First-principles data

NiPd2 (I4/mmm), (001) slab, Pd-terminated, with Ni beneath by r2SCAN meta-GGA → local magnetic moment of the topmost Pd atoms 0.30 Bohr magnetons, local magnetic moment of the topmost Ni atoms 1.11 Bohr magnetons
cuspidine-type Pr4Ga2O9, praseodymium monovacancy (VPr), crystallographic site 4e, x/a = 0.17, y/b = 0.62, z/c = 0.57 by r²SCAN with HSE06 band edges (remark: further charges may be stable) → ZPL energy for electron capture by the -1 charge state 3.20 eV, Franck-Condon shift d_FC for capture of an electron by a center of charge -1 3.51 eV
Ta4FeP (P4/mcc), (110) slab, terminated by half a plane of Ta, with Ta, FeP, Ta, 2 Ta and Ta beneath by r2SCAN meta-GGA → work function φ 3.82 eV
RhAsO4 (I4_1md), (101) slab, As-terminated, with O beneath, from the bulk band edges by r2SCAN meta-GGA → VBM depth below vacuum 5.18 eV
CuSeO3 (C2/m) by r²SCAN+rVV10 → energy above the convex hull 20 meV atom⁻¹, E_coh per atom 3.89 eV per atom, mass per unit volume 4.60 g/cm3
Ca2Al2O5 (Fmmm), lithium-on-calcium substitution (LiCa) by r²SCAN with HSE06 band edges (remark: further charges may be stable) → acceptor level (0/1−) above E_v 1.06 eV, acceptor level (0/1−) below E_c 4.10 eV
MgZnSn2As4 (I-4), magnesium monovacancy (VMg) by r²SCAN+rVV10 with HSE06 band edges (remark: further charges may be stable) → spectral width of the emission at T = 300 K (e⁻ capture, initial q = +1) 0.24 eV
petedunnite (CaZnSi2O6), zinc monovacancy (VZn), Δμ at the growth limit of lowest defect ΔH_f by r²SCAN with HSE06 band edges (remark: further charges may be stable) → defect formation energy at mid-gap 1.81 eV